Simulation summary

rVV10 gives SnInO3 (P-31m) a Debye temperature derived from elastic moduli of 278.5 K.